Calculated properties

w-BN (P63mc) by GFN1-xTB (tight binding) → total-energy difference E − E_P63/mmc -92.27 meV/atom